formula  space group  case  theory  net moment [μB per atom]  measured
CeGa2Al2  I4/mmm  -  PBEsol  0.13  -
Fe2Ni3  C2/m  (100) surface, 3.6 Å film  PBEsol  1.59  -
MgMnGe  -  (001) film, about 13 Å thick, with Cd for the outermost Mg  PBE  0.69  -
Fe3C  -  (100) film, about 8 Å thick, with Ru for the outermost Fe  revPBE  1.35  -
iron phosphorus trisulfide (FePS₃)  C2/m  2D sheet, thickness of 2 layers  LDA  0.71  -
FeI2  P-3m1  sheet, 4 layers  rev-vdW-DF2  1.33  -
FeNiB  Fmmm  -  r2SCAN  0.82  -
Cu3O4  Fd-3m  -  PBEsol  0.30  -
CrSnO₄  Cmmm  -  PBEsol  0.33  -
manganese aluminum germanide (MnAlGe)  -  (001)-oriented film, ≈12 Å thick, Al → In substitution at the outermost Al sites  PBE  0.54  -
hcp cobalt  -  -  PBE  1.60  saturation moment per atom 1.715 μB (hcp, 0 K)
Na₂MnCl₄(010) surface  Pbam  d_slab = 18.1 Å  PBE  0.71  -